Simulation summary

Compound & Case & Theory & Remark & Free-surface segregation energy from a substitutional site in bulk WSi2 (negative if bound) (solute on the TiN fracture surface) [eV] \\
\hline
B substituting for Si at the coincidence interface of tetragonal WSi$_{2}$(110) with Ti-terminated TiN(111) & one solute atom per 0.71 nm², matched at 4:9 surface cells, rotated by 0.2°, TiN strained by 1.2% and 0.4% & DFT (r2SCAN) & not checked against measurements; an idealized interface, with no sites tried inside the TiN; the conductor would break within itself first & 0.58 \\